compound	space group	case	theory	formation energy [eV per atom]
LaYIr2As2	Imm2	1/1 superlattice	DFT-PBEsol	-0.98